Pd(001) surface, 15.5 Å thick layer; WC (remark: doubtful: it includes the strain energy of another functional's geometry); surface energy γ 1.9 J/m^2; vs experiment: Pd (fcc, Fm-3m): mean surface energy = 2.1 J/m²
baddeleyite TiO2(001) surface, 7.4 Å thick layer; DFT (PBEsol); average nearest-neighbor distance ⟨d_NN⟩ 1.829 angstrom; slab thickness between the outermost nuclei 6.795 angstrom; shortest interatomic distance d_min 1.785 angstrom
fcc Pa, substitutional Hf, substituted fraction x = 1/27; DFT (PBEsol); energy of substitution 0.3 eV
BeGePAs in R3m, #160, S on the As site, dopant: S, 14.3%; PBE+D3; DOS near E_F (about ±0.4 eV) 0.122 states/eV per atom
WTi4C5 in R-3m, N substituting for C (site 3 of 3), 20% N; DFT (PBE); DOS near E_F (about ±0.4 eV) 0.313 states/eV per atom
ordered Zr0.75Ti0.25C in Pm-3m, #221, B on the C site (next to 6 Zr), substituted fraction x = 1/16; DFT (PBEsol); DOS near E_F (about ±0.4 eV) 0.180 states/eV per atom
AgAl3 in C2/m, neutral Al vacancy (next to 3 Ag and 9 Al), 36-atom cell, Ag-rich; MACE-MPA-0 (machine-learned potential); ΔE_f 0.4 eV
CdHg5SeS5 in Pm, #6; DFT (r2SCAN) (remark: doubtful: it includes the strain energy of another functional's geometry); formation energy -0.3 eV/atom
Si3H, sheet; DFT (r2SCAN); ionisation energy 5.0 eV
tungsten molybdenum sulfide (W2MoS6) in Cm, #8, freestanding sheet, 3L; rVV10; average nearest-neighbor distance ⟨d_NN⟩ 2.436 angstrom; thickness excluding van der Waals radii 15.62 angstrom; mean layer spacing 6.228 angstrom
Ge(001) surface, slab thickness 10.1 Å, H-passivated; rSCAN; ionisation energy 5.0 eV
B19 MoIr(110) surface, 10.6 Å thick layer; PET-MAD-S 1.6 (machine-learned potential); surface energy γ 3.3 J/m^2